First-principles data

Task: estimate the r²SCAN+rVV10 result for Ba3AuN (space group P21/m).
Answer: orbital-resolved DOS at E_F for Ba 5d (eV⁻¹ per Ba atom) 0.51, orbital-resolved DOS at E_F for Au 5d (eV⁻¹ per Au atom) 0.018 and orbital-resolved DOS at E_F for N 2p (eV⁻¹ per N atom) 0.16

Q: What does r²SCAN+rVV10 give for C11H12ClN3S2 (space group P-1)?
A: The closest H–N contact distance is 1.03 Å, the closest C–H contact distance is 1.08 Å, the closest C–N contact distance is 1.34 Å, the shortest C–C bond length is 1.35 Å, the closest C–S contact distance is 1.66 Å and the closest H–Cl contact distance is 2.05 Å.

Task: estimate the r²SCAN+rVV10 result for squaric acid (C4H2O4).
Answer: closest H–O contact distance 1.05 Å and closest C–O contact distance 1.23 Å

Task: estimate the r2SCAN result for ThV2O7·2H2O (space group P-1).
Answer: C44 17.8 GPa, C55 34.0 GPa, C66 17.6 GPa, C14 10.7 GPa, C15 -4.3 GPa and C16 -3.9 GPa

Task: estimate the r2SCAN result for alpha-magnesium pyrophosphate.
Answer: compression modulus 119 GPa

Q: What does r2SCAN give for Sc5Zn24 (space group I-43m)?
A: The average atomic basin volume of scandium from Bader analysis is 11.6 Å³ and the average atomic basin volume of zinc from Bader analysis is 16.3 Å³.

Task: estimate the r²SCAN+rVV10 result for ZrHSI (space group R3m).
Answer: m_h* (ab plane) 1.0 m0 and m*_h,∥c 1.6 m0

Q: What does r2SCAN give for CsRbSeO3 (space group P-3m1)?
A: The DOS effective mass m_d* of the conduction band is 2.9 m0, the 300 K effective density of conduction-band states N_C is 1.3e+20 cm⁻³, the energy difference between the first and second conduction bands is 0.40 eV, the hole eff. mass is 4.2 m0, the density of states effective mass of holes is 9.3 m0 and the effective density of states at the valence band edge at 300 K is 7.1e+20 cm⁻³.

Task: estimate the r²SCAN+rVV10 result for Sr6PdBi2 (space group P-62m).
Answer: density of states at the Fermi level 0.40 per eV per atom

Task: estimate the r²SCAN+rVV10 result for Tl2NpGeS4 (space group P2/m).
Answer: net magnetization 0.00 Bohr magnetons per atom

Task: estimate the r2SCAN result for La3AuGe2 (space group Pnma).
Answer: net magnetization 0.30 Bohr magnetons per atom

Q: What does r2SCAN give for NiS (space group P63/m)?
A: The worst-axis resistivity scaling figure of merit ρ_0 × λ is 33.2 ×10⁻¹⁶ Ω m².